orthorhombic Ag5SnZn2 in Immm by r2SCAN meta-GGA -> density of states at the Fermi energy 0.28 per eV per atom
GaCl4 in C2/m by r2SCAN+rVV10 -> me* (2° from [100]) 9.6 m_e, electron effective mass along a direction 2° from the reciprocal axis c* 23 m_e, electron effective mass along b 44 m_e
Li2EuMg2Ge2 in R-3m by r2SCAN meta-GGA -> site-projected magnetic moment of Eu 6.89 μ_B, site-projected magnetic moment of Ge -0.05 μ_B
Fe2C in Pnnm by r2SCAN meta-GGA -> ε′(633 nm) 2.1, imaginary part of the dielectric function at 633 nm 20
rhombohedral Cs4CuKSb2 in R-3m by r2SCAN + spin-orbit coupling -> r2SCAN-calculated gap including spin-orbit effects 1.08 eV
TlPdScCl6 in P312 by r2SCAN+rVV10 -> density of states effective mass for electrons 9.1 m_e, effective conduction band density of states (300 K) 6.9e+20 per cm³, energy separation to the next conduction band of the same spin 0.01 eV, hole effective mass 3.6 m_e, density of states effective mass of holes 4.6 m_e, 300 K effective density of valence-band states NV 2.5e+20 per cm³
monoclinic BiIn2LaSe4 in P2/m by r2SCAN+rVV10 -> computed band gap Eg 0.08 eV
szmikite (MnSO4·H2O) by r2SCAN+U shifted to the HSE06 gap -> refractive index at 589 nm at 49° to the c axis 1.59, n (E ∥ b, λ = 589 nm) 1.61, n (λ = 589 nm, E at 24° to a) 1.65; vs expt.: refractive index = 1.562 (szmikite, at 589 nm)